Computed values

Within PBE, MgCdZnS3 in P3m1 is found to have a CBM effective mass of 0.19 m0.

Within LDA, 3R-MoSe2 in R3m is found to have a V/N of 19.3 Å³ per atom.

Within PBE, VSiC2 in P3m1 (spins alternating (10-11) planes) is found to have a mean density of states in a window of roughly ±0.4 eV centred on E_F of 0.557 states/eV per atom, a highest spin magnetic moment among all atomic sites of 0.000 μ_B and an energy difference E − E_FM (reference initialized as FM) of 7.96 meV per V atom.

Ni2GeSi in Pmn2_1 (-1% uniaxial strain along [100]) was studied in r2SCAN, where its mean density of states in a window of roughly ±0.2 eV centred on E_F equals 0.265 states/eV per atom.

Within PBEsol, K2TaSbO6 in P4/mmm (+3% uniaxial strain along [110]) is found to have an E(ε) − E(0) of 9.358 meV atom⁻¹ and a uniaxial stress (tension positive) of 8.086 GPa.

Within PET-OMat-S (machine-learned potential), B2AsSb in P-4m2 is found to have an E_form of 0.25 eV atom⁻¹.

Within PBE+D3(BJ), HfPtSe3Te in P3m1 (+2% biaxial strain in the (0001) plane, other dimensions held) is found to have an average distance from each atom to its closest neighbor of 2.649 Å, a shortest Te nearest-neighbour distance of 2.639 Å and a longest Te bond length in the first coordination shell of 2.639 Å.

Within PBE, LuLaIr6B4 in P6/mmm (+3% uniaxial strain along [0001]) (remark: doubtful) is found to have an E(ε) − E(0) of 10.01 meV atom⁻¹.